HISS predicts that Ca₄AgAs (space group P2/m, no. 10) has a theoretical band-gap energy of 0.00 eV.
PBEsol gives cubic GeTe (space group Fm-3m) a theoretical band-gap energy of 0.19 eV. Experiment gives GeTe (R3m) an optical gap of 0.8 eV (crystalline, approximate absorption edge, probably Burstein-shifted above the true gap).
GW (G₀W₀@r2SCAN) predicts that Rb₂AuH₅ (space group I4mm, no. 107) (+3.6% biaxial strain in the (001) plane, other dimensions held) has a theoretical band-gap energy of 3.84 eV.
HSE06 gives ordered Zr₂Ge₀.₅Si₀.₅ (space group I422, no. 97) (-4.5% biaxial strain in the (100) plane, other dimensions held) a theoretical band-gap energy of 0.00 eV.
MVS predicts that PbCdSSe (space group P3m1) (on the lattice of PbHgSSe) has a theoretical band-gap energy of 1.99 eV.
HSE06 gives CdSe (space group Pmmn) a theoretical band-gap energy of 1.59 eV. In the lab, CdSe (hexagonal, P63mc) shows a band gap of 1.8 eV.
PBEsol predicts that orthorhombic MgSiN₂ (space group Pna2₁, no. 33) (+1.6% biaxial strain in the (001) plane, other dimensions held) has a theoretical band-gap energy of 3.73 eV. Measurements on unstrained MgSiN2 (Pna21) find a band gap of 5.6 eV (X-ray emission and absorption).
LDA predicts that KSrP (space group F-43m, no. 216) has a theoretical band-gap energy of 1.24 eV.
HSE06 predicts that CsLi₂Cl₂I (space group P2₁/m, no. 11) has a theoretical band-gap energy of 5.88 eV.
SCAN+rVV10 predicts that AlBNP (space group Pmc2₁, no. 26) (+3% biaxial strain in the (100) plane, other dimensions held) has a theoretical band-gap energy of 1.07 eV.
r2SCAN+rVV10 predicts that Mg4TiAg (space group P4/mmm) has a theoretical band-gap energy of 0.00 eV.
HSEsol gives AgAl₅ (space group Pmmm, no. 47) a theoretical band-gap energy of 0.00 eV.
HSE06+D3(BJ) predicts that GeS₂ (space group P6₃mc, no. 186) has a theoretical band-gap energy of 1.26 eV. Experimentally, GeS2 (amorphous) has an optical gap of 3.07 eV.
r2SCAN gives Ti₂Nb₃N₅ (space group P-6m2, no. 187) a theoretical band-gap energy of 0.00 eV.
HISS gives MgSnCl6 (space group R-3) a theoretical band-gap energy of 4.28 eV.
r2SCAN gives normal spinel MgAl₂O₄ (-4.5% uniaxial strain along [111], other dimensions held) a theoretical band-gap energy of 6.39 eV.
r2SCAN0 predicts that BiPS₂I₂ (space group Pm, no. 6) has a theoretical band-gap energy of 2.15 eV.
HSE06 gives Ti₅Ga (space group Cmmm, no. 65) (+3% uniaxial strain along [001], other dimensions held) a theoretical band-gap energy of 0.00 eV.
HLE17 gives ZnHfN2 (space group P3m1) a theoretical band-gap energy of 2.63 eV.
GW (G₀W₀@r2SCAN) predicts that MnAl₂Te₄ (space group I-42m, no. 121) (+1.12% shear strain between [001] and [110]) has a theoretical band-gap energy of 2.44 eV.
HSE06 gives Y4AgIn (space group P4/mmm) a theoretical band-gap energy of 0.00 eV.
MVS predicts that K₂ScTlI₆ (space group R3, no. 146) has a theoretical band-gap energy of 2.50 eV.
HSE06 gives ZnInGaTe₂S₂ (space group P1, no. 1) a theoretical band-gap energy of 1.95 eV.
r2SCAN0 gives Al5As4Sb (space group I-4) a theoretical band-gap energy of 2.82 eV.